Calculated properties

compound  symmetry  system  theory  electron affinity [eV]
rhombohedral NaInSe<sub>2</sub>(11-20) slab  R-3m  6.0 Å thin film  DFT-PBEsol  3.75
In3Ga2AsSb4  Imm2  (100) surface, 8.9 Å film  BEEF-vdW  4.24